When the recoil ejection of HfF from the surface of rearranged form of bare monoclinic HfO2(001), then modified (O replaced by 2 F: 0.9 per nm²) (kick along the outward normal to the group HfF as a whole with ligands that it shared with its neighbours, which has 5 Hf-O and 1 F-Hf bonds to the surface and whose Hf lies 1.20 Å below the highest atom, 1.06 nm² cell at 0 K, one trajectory after a recoil of 18.98 eV, the departing fragment being the kicked atoms with any ligands that hung on them, less any that have broken away) is calculated with r²SCAN molecular dynamics, the M_frag (atomic spheres) at 13.65 fs is 0.00 μB, the M_frag (atomic spheres) at 24.95 fs is 0.00 μB, the M_frag (atomic spheres) at 39.68 fs is 0.00 μB, the M_frag (atomic spheres) at 55.91 fs is 0.00 μB, the M_frag (atomic spheres) at 73.56 fs is 0.00 μB and the M_frag (atomic spheres) at 95.94 fs is 0.00 μB.